DFT results

octafluorocyclobutane adsorbed on β-Si3N4(0001) with 6.0 NH2 and 6.0 NH per nm², coverage 0.67 per nm², intact; r2SCAN+rVV10; smallest interatomic distance between non-bonded adsorbate F and surface H atoms 2.31 angstrom
SF6 on AlN(0001) with the top Al atoms 75% NH2- and 25% NH3-covered, coverage 1.00 per nm², intact; r2SCAN+rVV10 (remark: the slab has an unscreened polarization field); smallest interatomic distance between non-bonded adsorbate F and surface H atoms 2.69 angstrom; largest adsorption-induced change in S-F bond length 0.004 angstrom
SF6 adsorbed on hydroxylated α-Al2O3(0001), with 15.3 bridging OH per nm², coverage 0.73 per nm², intact; r2SCAN+rVV10; smallest interatomic distance between non-bonded adsorbate F and surface H atoms 2.44 angstrom; largest adsorption-induced change in S-F bond length -0.004 angstrom
octafluorocyclobutane adsorbed on TiN(111), with a full layer of NH in the places of the next N, coverage 1.08 per nm², intact; r2SCAN+rVV10 (remark: an idealized termination); smallest interatomic distance between non-bonded adsorbate F and surface H atoms 2.43 angstrom